| Compound | Case | Functional | Remark | Lowest-formation-energy charge state with the Fermi level at the valence band edge of amorphous Si3N4 [e] | Stable charge q with the Fermi energy at the amorphous Si3N4 conduction-band edge [e] |
|---|---|---|---|---|---|
| an O vacancy near the interface of SiO2 on Si3N4 (model 2) | 0.6 Å into the amorphous SiO2 from interface 1, at a site bonded to 2 Si | DFT (r2SCAN) | one site in one model; shallow levels aren't counted | 2 | -1 |